Simulation summary

r²SCAN predicts that Ca on Zr's site next to N on O's site in monoclinic ZrO2 (P21/c) (charge +3, on the O site with 3 Zr at 2.05 to 2.16 Å) (remark: such values missed their lab check) has an O 1s ΔBE (initial state, defective minus perfect crystal, 2-atom average at 3.3 Å from the defect center) of 0.59 eV, an O 1s EB(defective) − EB(pristine) in the initial-state picture for an atom 3.4 Å from the defect centre of 0.67 eV, an O 1s EB(defective) − EB(pristine) in the initial-state picture for an atom 3.5 Å from the defect centre of 0.58 eV, an O 1s EB(defective) − EB(pristine) in the initial-state picture for an atom 3.8 Å from the defect centre of 0.05 eV, an O 1s EB(defective) − EB(pristine) in the initial-state picture for an atom 4.1 Å from the defect centre of 0.85 eV and an O 1s ΔBE (initial state, defective minus perfect crystal, 2-atom average at 4.4 Å from the defect center) of 0.86 eV.

r²SCAN gives Cl on O's site next to La on Al's site in α-Al2O3 (R-3c) (charge +1) (remark: such values missed their lab check) an O 1s ΔBE (initial state, defective minus perfect crystal, 2-atom average at 2.2 Å from the defect center) of 0.10 eV, an O 1s ΔBE (initial state, defective minus perfect crystal, 2-atom average at 2.3 Å from the defect center) of -0.04 eV, an O 1s EB(defective) − EB(pristine) in the initial-state picture for an atom 2.7 Å from the defect centre of 0.55 eV, an O 1s EB(defective) − EB(pristine) in the initial-state picture for an atom 3.2 Å from the defect centre of 0.03 eV, an O 1s EB(defective) − EB(pristine) in the initial-state picture for an atom 3.3 Å from the defect centre of 0.77 eV and an O 1s ΔBE (initial state, defective minus perfect crystal, 2-atom average at 3.5 Å from the defect center) of 0.33 eV.